Simulation summary

formula  space group  functional  remark  mixing energy relative to FePd₃ and FePt₃ in the Pm3̄m structure [meV per atom]  Γ-point frequency of the computational cell's topmost phonon branch [cm⁻¹]
orthorhombic Fe₂Pd₃Pt₃  #69  PBEsol  not the ground state  -11.40  250.8